Q: What does r2SCAN+U give for FeSr<sub>3</sub>Ge<sub>2</sub>O<sub>9</sub> in P-3m1?
A: The average net Bader charge per Sr atom is 1.63 e, the average net Bader charge per Fe atom is 1.98 e, the average net Bader charge per Ge atom is 2.55 e and the average net Bader charge per O atom is -1.33 e.

Q: What does r2SCAN+rVV10 give for C10H4Cl4N2O2 in C2/c?
A: The energy offset between the first and second valence bands is 0.00 eV.

Task: estimate the DFT-r2SCAN result for GaAuMg in Pnma.
Answer: unscreened intraband plasma energy 5.84 eV, unscreened plasma energy (minimum over polarisation directions) 5.60 eV, energy of the lowest plasmon mode 12.38 eV, −Re(ε)/Im(ε) at a wavelength of 633 nm 0.63, solar absorptance of an opaque sample 29 % and T<sub>vis</sub> of a 10 nm film 24 %

Q: What does DFT-r2SCAN give for W<sub>2</sub>ZnLa<sub>2</sub>Ba<sub>2</sub>O<sub>12</sub> in R-3?
A: The V<sub>zz</sub>(W) is 13.4 ×10²¹ V/m² and the (V<sub>xx</sub> − V<sub>yy</sub>)/V<sub>zz</sub> at the W site is 0.00.

Task: estimate the r2SCAN+rVV10 result for ScBiSe in P4/nmm.
Answer: V/N 25.2 Å³/atom

Task: estimate the DFT-r2SCAN result for AgAu2Sn2 in Immm.
Answer: volume-specific absorption cross-section σ<sub>abs</sub>/V of a small sphere in H₂O (400–700 nm) 9.9 μm²/μm³ and volume-specific absorption cross-section σ<sub>abs</sub>/V of a small sphere in H₂O (700–1350 nm) 2.4 μm²/μm³

Q: What does r2SCAN+rVV10 give for BaAg2SiSe3S in P1?
A: The electron effective mass for density of states calculations is 0.25 mₑ, the N<sub>c</sub> at 300 K is 3.1e+18 per cm³, the ΔE to next CB is 1.44 eV, the effective mass (holes) is 0.40 mₑ, the hole density-of-states effective mass is 0.40 mₑ and the hole effective density of states (Nv) at 300 K is 6.4e+18 per cm³.

Q: What does DFT-r2SCAN give for HfYF<sub>7</sub> in P2<sub>1</sub>?
A: The average net Bader charge per Y atom is 2.45 e, the average net Bader charge per Hf atom is 2.94 e and the average net Bader charge per F atom is -0.77 e.

Q: What does DFT-r2SCAN give for Ga<sub>2</sub>IrRhY in I-4m2?
A: The modulus of elasticity in shear is 53.0 GPa, the E-modulus is 141 GPa, the Poisson's ratio is 0.33, the density is 9.84 g/cm³, the bulk modulus is 140 GPa and the universal elastic anisotropy index is 0.26.

Task: estimate the r2SCAN+rVV10 result for SrGeSe<sub>3</sub> in P2<sub>1</sub>/c.
Answer: average electron effective mass 0.14 mₑ

Q: What does r2SCAN+rVV10 shifted to the HSE06 gap give for YS<sub>2</sub>Cl<sub>2</sub> in P-1?
A: The n (λ = 589 nm, E at 30° to b) is 1.97, the refractive index at 589 nm for light polarized at 32° to a is 2.15 and the refractive index n for 589 nm light polarised at 45° to the c axis is 2.35.

Q: What does r2SCAN+rVV10 give for CaHfSe3 in P63/mmc?
A: The plasma energy ħω_p is 0.63 eV, the Fermi-surface rms average of v<sub>F</sub> is 2.92 ×10⁵ m/s, the ρ<sub>0λ</sub> product is 381 ×10⁻¹⁶ Ω m², the lowest plasma frequency ω<sub>p</sub> is 0.61 eV, the maximum Drude plasma frequency is 0.64 eV and the resistivity scaling figure of merit ρλ for the best axis is 359 ×10⁻¹⁶ Ω m².

Q: What does DFT-r2SCAN give for Ga<sub>2</sub>Mo<sub>3</sub>NbC<sub>2</sub> in P3m1?
A: The Bader volume averaged over Nb sites is 13.5 Å³, the Bader volume averaged over Mo sites is 13.9 Å³, the Bader volume averaged over Ga sites is 17.0 Å³ and the Bader volume averaged over C sites is 9.6 Å³.

Task: estimate the DFT-r2SCAN result for SnRh<sub>6</sub>V in P4/mmm.
Answer: ρλ along the worst axis 16.8 ×10⁻¹⁶ Ω m²

Task: estimate the DFT-r2SCAN result for LuFe2Si2 in I4/mmm.
Answer: net magnetic moment μ 0.99 μB per atom

Task: estimate the DFT-r2SCAN result for Sc<sub>3</sub>Co<sub>2</sub>B<sub>2</sub>N<sub>3</sub> in I4/mmm.
Answer: electronic DOS at the Fermi energy 0.23 per eV per atom

Q: What does DFT-HSE06 give for ZnGdKTe<sub>3</sub> in Cmcm?
A: The computed E<sub>gap</sub> is 2.06 eV.

Q: What does DFT-r2SCAN give for BaSeO<sub>4</sub> in P2<sub>1</sub>/c?
A: The energy above the ground-state hull is 6 meV/atom, the atomization energy per atom is 4.52 eV per atom and the density is 4.68 g/cm³.

Q: What does DFT-r2SCAN give for InPt<sub>2</sub>Y<sub>6</sub> in Immm?
A: The reflectivity (450 nm) is 46 %, the reflectivity (550 nm) is 52 %, the reflectivity (633 nm) is 56 % and the reflectivity (650 nm) is 57 %.

Q: What does r2SCAN shifted to the HSE06 gap with spin–orbit coupling give for RbPbYCl6 in P-31c?
A: The refractive index for 589 nm light polarised normal to the c axis is 1.81 and the n<sub>c</sub>(589 nm) is 1.75.

Task: estimate the DFT-r2SCAN result for Nb<sub>15</sub>Ba<sub>2</sub>O<sub>32</sub> in R-3.
Answer: formation energy -2.89 eV per atom

Q: What does r2SCAN+rVV10 give for C<sub>16</sub>H<sub>14</sub>O<sub>4</sub> in P-1?
A: The m<sub>h</sub>* (∥ a) is 2.8 mₑ.

Task: estimate the DFT-r2SCAN result for Pd<sub>3</sub>Co in P4/mmm.
Answer: V<sub>zz</sub>(Co) -4.89 ×10²¹ V/m², (V<sub>xx</sub> − V<sub>yy</sub>)/V<sub>zz</sub> at the Co site 0.00, magnitude of e²qQ/h at the Co site 49.7 MHz and highest NQR transition frequency for Co 10.6 MHz

Task: estimate the DFT-r2SCAN result for BaRh2Sn2 in I4/mmm.
Answer: real part ε<sub>1</sub> of the complex permittivity for 633 nm light 3.9 and imaginary part of the relative permittivity at 633 nm 18